With r2SCAN+rVV10, we obtain for beta-In2Se3 (R-3m) a shear modulus of 21 GPa and a Young's modulus of 53 GPa.
With r2SCAN, we obtain for RbCa2La2BiFe2TiO12 (No. 2) a shear modulus of 45 GPa and a Young's modulus of 110 GPa.
With r2SCAN, we obtain for rocksalt indium arsenide (No. 225) a shear modulus of 33 GPa and a Young's modulus of 86 GPa. In the lab, InAs (F-43m) shows a shear modulus of 28 GPa and a Young's modulus of 74 GPa.
With r2SCAN+rVV10, we obtain for Ca2Bi12Se21 (No. 148) a shear modulus of 15 GPa and a Young's modulus of 40 GPa.
With r2SCAN, we obtain for KSc21Zr4As20Te10 (No. 12) a shear modulus of 18 GPa and a Young's modulus of 45 GPa.
Calculations on BaMg2GaAlN4 (No. 82) with r2SCAN yield a shear modulus of 83 GPa and a Young's modulus of 206 GPa.
Calculations on SrAg2GeS4 (I222) with r2SCAN+rVV10 yield a shear modulus of 20 GPa and a Young's modulus of 53 GPa.
Calculations on AgCuU2V2O12 (No. 14) with r2SCAN yield a shear modulus of 15 GPa and a Young's modulus of 39 GPa.
With r2SCAN+rVV10, we obtain for BiSbTe (Pnma) a shear modulus of 18 GPa and a Young's modulus of 45 GPa.
With r2SCAN+rVV10, we obtain for Ag3VS4 (P-43m) a shear modulus of 6 GPa and a Young's modulus of 19 GPa.
Calculations on ZnAl2 (No. 164) with r2SCAN yield a shear modulus of 20 GPa and a Young's modulus of 56 GPa.
With r2SCAN, we obtain for K3AlO3 (No. 12) a shear modulus of 17 GPa and a Young's modulus of 46 GPa.